First-principles data

Compound & Space group & Case & Method & Seebeck coefficient (1e+18 cm⁻³ doping, 900 K) [uV/K] & Seebeck coefficient (1e+19 cm⁻³ doping, 900 K) [uV/K] & Seebeck coefficient (1e+20 cm⁻³ doping, 900 K) [uV/K] & Seebeck coefficient (1e+21 cm⁻³ doping, 900 K) [uV/K] \\
\hline
cubic Cs$_2$PoBr$_6$ & Fm$\bar{3}$m & electron transport & r2SCAN + spin-orbit coupling & -714 & -516 & -318 & -114 \\